{"compound": "monoclinic ZrO2", "space_group": "P21/c", "system": "vacancy of Zr, charge -3, spin 1/2, about C1 symmetry, nucleus: Zr with 7 O at 2.04 to 2.29 Å, 2.06 Å from the atom with the most spin", "method": "PBEsol on HSE06 geometries", "remark": "this charge is never the stable one; the isotropic part is numerically unsure by about 3 MHz; the isotropic part lacks core polarization", "isotropic hyperfine parameter a for zirconium-91 [MHz]": 9.65}
{"compound": "HfZrO4", "space_group": "Pc", "system": "N on the O site (NO), polar orthorhombic phase, Hf and Zr in alternate (001) planes, charge 0, spin 1/2, on the O site with 2 Hf and 1 Zr at a mean 2.11 Å, about C1 symmetry, nucleus: Zr with 6 O at 2.04 to 2.29 Å and 1 N at 2.20 Å, 2.2 Å from the atom with the most spin", "method": "DD-PBE0 on HSE06 geometries", "remark": "this charge is never the stable one; the isotropic part is numerically unsure by about 3 MHz; the isotropic part lacks core polarization", "isotropic hyperfine parameter a for zirconium-91 [MHz]": 9.96}